Simulation summary

At the DFT (r2SCAN) level, MgInGa4 [#71] shows a worst-axis ρ_0λ of 15.2 ×10⁻¹⁶ Ω m². According to DFT (r2SCAN), TiPtGa [#194] has a worst-axis ρ_0λ of 17.9 ×10⁻¹⁶ Ω m². At the DFT (r2SCAN) level, Nb5Ge2Sb [#140] shows a worst-axis ρ_0λ of 15.6 ×10⁻¹⁶ Ω m². At the DFT (r2SCAN) level, La2NCl [#166] shows a worst-axis ρ_0λ of 185 ×10⁻¹⁶ Ω m². At the DFT (r2SCAN) level, Hf5Rh6Au [#71] shows a worst-axis ρ_0λ of 25.4 ×10⁻¹⁶ Ω m². At the DFT (r2SCAN) level, Y5Pd4Si6 [Immm] shows a worst-axis ρ_0λ of 73.4 ×10⁻¹⁶ Ω m². At the DFT (r2SCAN) level, Mg3HfNi4 [#123] shows a worst-axis ρ_0λ of 28.5 ×10⁻¹⁶ Ω m². According to DFT (r2SCAN), TaNbRhCu [Pmmm] has a worst-axis ρ_0λ of 8.06 ×10⁻¹⁶ Ω m². At the DFT (r2SCAN) level, Y6AgS4 [Cmcm] shows a worst-axis ρ_0λ of 40.9 ×10⁻¹⁶ Ω m². According to DFT (r2SCAN), Ca4RhPd3 [#123] has a worst-axis ρ_0λ of 19.0 ×10⁻¹⁶ Ω m². According to DFT (r2SCAN), Ca2Cu4AsP3 [P-4m2] has a worst-axis ρ_0λ of 74.0 ×10⁻¹⁶ Ω m². At the DFT (r2SCAN) level, TaNb3C2As2 [#156] shows a worst-axis ρ_0λ of 13.8 ×10⁻¹⁶ Ω m². According to DFT (r2SCAN), LaMnIrGe2 [I-4m2] has a worst-axis ρ_0λ of 35.4 ×10⁻¹⁶ Ω m². According to DFT (r2SCAN), YFe3CoB [#191] has a worst-axis ρ_0λ of 33.8 ×10⁻¹⁶ Ω m². According to DFT (r2SCAN), Na2YMnSe4 [#10] has a worst-axis ρ_0λ of 143 ×10⁻¹⁶ Ω m² and a transport spin polarization P_t of 100 %. According to DFT (r2SCAN), V2CoNi6 [#69] has a worst-axis ρ_0λ of 31.6 ×10⁻¹⁶ Ω m². According to DFT (r2SCAN), Gd3Ag2Al7 [#166] has a worst-axis ρ_0λ of 29.4 ×10⁻¹⁶ Ω m² and a transport spin polarization P_t of -40 %. At the DFT (r2SCAN) level, Sc2Au3In5 [#36] shows a worst-axis ρ_0λ of 59.1 ×10⁻¹⁶ Ω m². At the r2SCAN+U level, Tl2FeHfO6 [#146] shows a worst-axis ρ_0λ of 195 ×10⁻¹⁶ Ω m². According to DFT (r2SCAN), Nb4Ga2CN [#164] has a worst-axis ρ_0λ of 81.6 ×10⁻¹⁶ Ω m². At the r2SCAN+rVV10 level, K6HgO2 [#162] shows a worst-axis ρ_0λ of 100 ×10⁻¹⁶ Ω m². At the r2SCAN+rVV10 level, Tl2InPaTe4 [#10] shows a worst-axis ρ_0λ of 202 ×10⁻¹⁶ Ω m². At the DFT (r2SCAN) level, Sr2PdGa3 [Pmm2] shows a worst-axis ρ_0λ of 18.9 ×10⁻¹⁶ Ω m². At the DFT (r2SCAN) level, La2Ag3In4Al [P-4m2] shows a worst-axis ρ_0λ of 30.4 ×10⁻¹⁶ Ω m². At the DFT (r2SCAN) level, PdAuZn6 [C2/m] shows a worst-axis ρ_0λ of 12.9 ×10⁻¹⁶ Ω m². At the r2SCAN+U level, EuGe2VO7 [#5] shows a worst-axis ρ_0λ of 544 ×10⁻¹⁶ Ω m² and a transport spin polarization P_t of 100 %. At the DFT (r2SCAN) level, Mg3AgZn [#59] shows a worst-axis ρ_0λ of 13.9 ×10⁻¹⁶ Ω m². According to DFT (r2SCAN), VFePt6 [#123] has a worst-axis ρ_0λ of 18.2 ×10⁻¹⁶ Ω m² and a transport spin polarization P_t of 9 %. At the DFT (r2SCAN) level, ScRhPdPt [Pmmm] shows a worst-axis ρ_0λ of 8.52 ×10⁻¹⁶ Ω m². According to DFT (r2SCAN), Sc2Hf2N3 [#12] has a worst-axis ρ_0λ of 22.3 ×10⁻¹⁶ Ω m². At the DFT (r2SCAN) level, LuThPt2 [#38] shows a worst-axis ρ_0λ of 20.5 ×10⁻¹⁶ Ω m². According to DFT (r2SCAN), YFeSi3 [#107] has a worst-axis ρ_0λ of 21.6 ×10⁻¹⁶ Ω m².